According to MACE-MPA-0 (machine-learned potential), Mn₃Si₄ in I4/mmm has a C44 of 30.91 GPa, a Poisson's ratio (Voigt–Reuss–Hill average) of 0.339, a polycrystalline longitudinal sound velocity of 6.218 km s⁻¹, an isotropic aggregate VS of 3.069 km s⁻¹ and an elastic Debye temperature θD of 460.9 K.
According to PET-OMat-S (machine-learned potential), MgPbSSe in P6̄m2 has a C44 of 18.68 GPa, a Poisson's ratio (Voigt–Reuss–Hill average) of 0.324, a polycrystalline longitudinal sound velocity of 3.759 km s⁻¹, an isotropic aggregate VS of 1.918 km s⁻¹ and an elastic Debye temperature θD of 221.9 K.
According to PET-MAD-S 1.6 (machine-learned potential), AgCu₈ in R3̄ has a C44 of 41.44 GPa, a Poisson's ratio (Voigt–Reuss–Hill average) of 0.338, a polycrystalline longitudinal sound velocity of 4.512 km s⁻¹, an isotropic aggregate VS of 2.234 km s⁻¹ and an elastic Debye temperature θD of 324.6 K.
At the PET-OMAD-S (machine-learned potential) level, MoSi7C8 in P3m1 shows a C44 of 101.4 GPa and a Poisson's ratio (Voigt–Reuss–Hill average) of 0.239.
According to PET-OMat-S (machine-learned potential), Pd3CuIn2 in P4/mmm has a C44 of 46.77 GPa and a Poisson's ratio (Voigt–Reuss–Hill average) of 0.421.
According to PBEsol, RbCdInBr₆ in P312 has a C44 of 5.51 GPa, a Poisson's ratio (Voigt–Reuss–Hill average) of 0.334, a polycrystalline longitudinal sound velocity of 2.231 km s⁻¹, an isotropic aggregate VS of 1.115 km s⁻¹ and an elastic Debye temperature θD of 112.7 K.
At the PET-OMAD-S (machine-learned potential) level, ZrPt5Zn4 in P4/mmm shows a C44 of 88.07 GPa, a Poisson's ratio (Voigt–Reuss–Hill average) of 0.350, a polycrystalline longitudinal sound velocity of 4.152 km s⁻¹, an isotropic aggregate VS of 1.996 km s⁻¹ and an elastic Debye temperature θD of 273.1 K.
At the r2SCAN level, ScCuSe2 in P3m1 shows a C44 of 25.49 GPa, a Poisson's ratio (Voigt–Reuss–Hill average) of 0.315, a polycrystalline longitudinal sound velocity of 4.743 km s⁻¹, an isotropic aggregate VS of 2.463 km s⁻¹ and an elastic Debye temperature θD of 297.9 K.
According to PBEsol, ZrGeO4 in I41/amd has a C44 of 85.84 GPa, a maximum zone-centre phonon frequency ω_max of the modelled cell of 899.8 cm-1, a Poisson's ratio (Voigt–Reuss–Hill average) of 0.322, a polycrystalline longitudinal sound velocity of 7.735 km s⁻¹, an isotropic aggregate VS of 3.960 km s⁻¹ and an elastic Debye temperature θD of 580.3 K.
According to SevenNet-0 (machine-learned potential), Zr₅Ni₂Pt in P4̄m2 has a C44 of 8.87 GPa, a maximum zone-centre phonon frequency ω_max of the modelled cell of 236.4 cm-1, a Poisson's ratio (Voigt–Reuss–Hill average) of 0.418, a polycrystalline longitudinal sound velocity of 4.055 km s⁻¹, an isotropic aggregate VS of 1.523 km s⁻¹ and an elastic Debye temperature θD of 195.4 K.
At the SevenNet-l3i5 (machine-learned potential) level, La₉Ga₄ in I4/m shows a C44 of 8.00 GPa, a Poisson's ratio (Voigt–Reuss–Hill average) of 0.377, a polycrystalline longitudinal sound velocity of 2.496 km s⁻¹, an isotropic aggregate VS of 1.110 km s⁻¹ and an elastic Debye temperature θD of 118.6 K.
According to SevenNet-l3i5 (machine-learned potential), AgZn₂AlSe₄ in I4̄2m has a C44 of 24.86 GPa, a Poisson's ratio (Voigt–Reuss–Hill average) of 0.347, a polycrystalline longitudinal sound velocity of 3.981 km s⁻¹, an isotropic aggregate VS of 1.927 km s⁻¹ and an elastic Debye temperature θD of 222.2 K.
According to PET-OMAD-S (machine-learned potential), Y₅AuTe₄ in I4/m has a C44 of 13.95 GPa, a Poisson's ratio (Voigt–Reuss–Hill average) of 0.301, a polycrystalline longitudinal sound velocity of 3.757 km s⁻¹, an isotropic aggregate VS of 2.003 km s⁻¹ and an elastic Debye temperature θD of 220.7 K.
According to PET-OMat-S (machine-learned potential), ScAuAg in I4mm has a C44 of 52.26 GPa and a Poisson's ratio (Voigt–Reuss–Hill average) of 0.315.
At the MACE-MPA-0 (machine-learned potential) level, MnGaGe in I4/mmm shows a C44 of 53.25 GPa, a Poisson's ratio (Voigt–Reuss–Hill average) of 0.257, a polycrystalline longitudinal sound velocity of 4.799 km s⁻¹, an isotropic aggregate VS of 2.746 km s⁻¹ and an elastic Debye temperature θD of 368.5 K.
According to SevenNet-0 (machine-learned potential), FeRh₂Al₃ in P4/mmm has a C44 of 76.51 GPa, a Poisson's ratio (Voigt–Reuss–Hill average) of 0.361, a polycrystalline longitudinal sound velocity of 5.495 km s⁻¹, an isotropic aggregate VS of 2.565 km s⁻¹ and an elastic Debye temperature θD of 365.2 K.
According to MACE-MPA-0 (machine-learned potential), MgZr2Sn in I4/mmm has a C44 of 75.03 GPa, a Poisson's ratio (Voigt–Reuss–Hill average) of 0.301, a polycrystalline longitudinal sound velocity of 4.987 km s⁻¹, an isotropic aggregate VS of 2.660 km s⁻¹ and an elastic Debye temperature θD of 317.4 K.
According to PET-MAD-S 1.6 (machine-learned potential), NaAcPo2 in R-3m has a C44 of 10.90 GPa, a Poisson's ratio (Voigt–Reuss–Hill average) of 0.265, a polycrystalline longitudinal sound velocity of 2.281 km s⁻¹, an isotropic aggregate VS of 1.290 km s⁻¹ and an elastic Debye temperature θD of 126.5 K.
At the MACE-MPA-0 (machine-learned potential) level, BaRuV2O8 in P-3m1 shows a C44 of 25.90 GPa, a Poisson's ratio (Voigt–Reuss–Hill average) of 0.339, a polycrystalline longitudinal sound velocity of 4.935 km s⁻¹, an isotropic aggregate VS of 2.438 km s⁻¹ and an elastic Debye temperature θD of 320.4 K.
According to PBEsol, IrPdCuGa in F4̄3m has a C44 of 114.4 GPa, a Poisson's ratio (Voigt–Reuss–Hill average) of 0.353, a polycrystalline longitudinal sound velocity of 4.845 km s⁻¹, an isotropic aggregate VS of 2.312 km s⁻¹ and an elastic Debye temperature θD of 326.7 K.
According to EAM (force field), Co₂PtNi in I4/mmm has a C44 of 92.00 GPa, a Poisson's ratio (Voigt–Reuss–Hill average) of 0.366, a polycrystalline longitudinal sound velocity of 4.560 km s⁻¹, an isotropic aggregate VS of 2.099 km s⁻¹ and an elastic Debye temperature θD of 309.7 K.
According to rVV10, 2H-WS₂ has a C44 of 14.45 GPa and a Poisson's ratio (Voigt–Reuss–Hill average) of 0.233.
At the HSE06 level, SrCaZnN₂ in I4mm shows a C44 of 25.22 GPa, a Poisson's ratio (Voigt–Reuss–Hill average) of 0.276, a polycrystalline longitudinal sound velocity of 5.621 km s⁻¹, an isotropic aggregate VS of 3.126 km s⁻¹ and an elastic Debye temperature θD of 398.1 K.
At the PET-OMat-S (machine-learned potential) level, Hg₄STe₃ in P4̄m2 shows a C44 of 18.56 GPa and a Poisson's ratio (Voigt–Reuss–Hill average) of 0.334.